First-principles data

- *HCOOH → *CHOH + *O on CH2CHCH2*-precovered Rh(111), 3.0 CH2CHCH2* nm⁻², A = 1.01 nm²: harmonic transition-state theory on rev-vdW-DF2 (remark: this method missed its lab check on clean surfaces' barriers) log10 of the forward rate constant in s⁻¹ (200 °C) 3.6, log10 of the forward rate constant in s⁻¹ (300 °C) 5.1, log10 of the forward rate constant in s⁻¹ (400 °C) 6.2, log10 of the backward rate constant in s⁻¹ (300 °C, per site at unit coverages) 6.2, log10 of the reaction probability per collision from the gas (300 °C, if the layer doesn't block it) -7.1
- Si3H8_ads → SiH3SiH2SiH2_ads + H_ads on silicon-terminated TiSi2(111) with the C54 structure: harmonic transition-state theory on optB88-vdW//rev-vdW-DF2 (remark: the same calculation in rev-vdW-DF2 missed its lab check on barriers; it probably has a faster way to split) log10 of the forward rate constant in s⁻¹ (200 °C) 10.1, log10 of the forward rate constant in s⁻¹ (300 °C) 10.6, log10 of the forward rate constant in s⁻¹ (400 °C) 10.9, log10 of the backward rate constant in s⁻¹ (300 °C, per site at unit coverages) 8.0, log10 of the reaction probability per collision from the gas (300 °C) -1.4
- the reaction NH2N* → NH2* + N* on Ru(10-11): harmonic transition-state theory on r²SCAN+rVV10//rev-vdW-DF2 (remark: the same calculation in rev-vdW-DF2 missed its lab check on barriers) log10 of the forward rate constant in s⁻¹ (200 °C) 6.7, log10 of the forward rate constant in s⁻¹ (300 °C) 7.7, log10 of the forward rate constant in s⁻¹ (400 °C) 8.3, log10 of the backward rate constant in s⁻¹ (300 °C, per site at unit coverages) -8.7
- SiHCH2CHCH2(ads) → CH2CHCH2(ads) + SiH(ads) on CoSi2(111) with Si termination: harmonic transition-state theory on rev-vdW-DF2 (remark: this method missed its lab check on barriers) log10 of the forward rate constant in s⁻¹ (200 °C) 5.1, log10 of the forward rate constant in s⁻¹ (300 °C) 6.7, log10 of the forward rate constant in s⁻¹ (400 °C) 7.8, log10 of the backward rate constant in s⁻¹ (300 °C, per site at unit coverages) 6.1